formula	symmetry	method	formation energy [eV/atom]
ZnHf4P	I422	r2SCAN	-0.67